Calculated properties

ScMgPt (Pnma) was studied in DFT (r2SCAN), where its total magnetic moment per atom equals 0.00 μB/atom.
Within r2SCAN+rVV10, FrCsTe (Pnma, No. 62) is found to have a total magnetic moment per atom of 0.00 μB/atom.
La2NiTiO6 (P21/m) was studied in DFT (PBE), where its total magnetic moment per atom equals 0.00 μB/atom.
Cs2KLuF6 (Fm-3m, No. 225) was studied in hybrid DFT (HSE06), where its total magnetic moment per atom equals 0.00 μB/atom.
Within DFT (r2SCAN), Sm2ReMnB4 (P21/m) (remark: 4f moments left out) is found to have a total magnetic moment per atom of 0.00 μB/atom.
double perovskite Sr2CuOsO6 was studied in DFT (r2SCAN), where its total magnetic moment per atom equals 0.10 μB/atom.
K2ThCl6 (I4/mmm, No. 139) was studied in r2SCAN+rVV10, where its total magnetic moment per atom equals 0.00 μB/atom.
Ti3Te (Pm-3n) was studied in DFT (PBE), where its total magnetic moment per atom equals 0.00 μB/atom.
Within DFT (r2SCAN), LuScSi2O7 (C2) is found to have a total magnetic moment per atom of 0.00 μB/atom.
Within DFT (r2SCAN), CsAuICl2 (I4/mmm, No. 139) is found to have a total magnetic moment per atom of 0.00 μB/atom.
K2HfO3 (P6_3/mcm, No. 193) was studied in DFT (r2SCAN), where its total magnetic moment per atom equals 0.00 μB/atom.
PbAuF3 (Pnma, No. 62) was studied in DFT (r2SCAN), where its total magnetic moment per atom equals 0.00 μB/atom.
Within DFT (PBE), CrTiN2 (Imm2, No. 44) is found to have a total magnetic moment per atom of 0.00 μB/atom.
Within rev-vdW-DF2, BaSbO2Cl (Cmcm) is found to have a total magnetic moment per atom of 0.00 μB/atom.
Within DFT (r2SCAN), ScRhIrSi2 (P4/nmm, No. 129) is found to have a total magnetic moment per atom of 0.00 μB/atom.
CsBeHBr2 (P2_12_12_1, No. 19) was studied in r2SCAN+rVV10, where its total magnetic moment per atom equals 0.00 μB/atom.
Rb2HgF4 (I4/mmm, No. 139) was studied in DFT (r2SCAN), where its total magnetic moment per atom equals 0.00 μB/atom.
Within r2SCAN+U, FeO (P2_1/c, No. 14) is found to have a total magnetic moment per atom of 0.00 μB/atom.
Within r2SCAN+D4, Hg3F2 (Cmce, No. 64) is found to have a total magnetic moment per atom of 0.00 μB/atom.
Within DFT (r2SCAN), MgAl2SiAs4 (Pmn2_1, No. 31) is found to have a total magnetic moment per atom of 0.00 μB/atom.
Within hybrid DFT (HSE06), Na2WTcO6 (C2/m, No. 12) is found to have a total magnetic moment per atom of 0.00 μB/atom.
NaAuTe2O8 (C2/m, No. 12) was studied in DFT (r2SCAN), where its total magnetic moment per atom equals 0.00 μB/atom.
CsPbF3 (P213) was studied in DFT (r2SCAN), where its total magnetic moment per atom equals 0.00 μB/atom.
Within DFT (r2SCAN), Na2BeB2O5 (C2/c, No. 15) is found to have a total magnetic moment per atom of 0.00 μB/atom.